{"compound": "tetragonal Ti2InSi", "space_group": "No. 123", "system": "lattice parameters set to Ti2InGa values", "method": "TPSS", "calculated band gap [eV]": 0.00}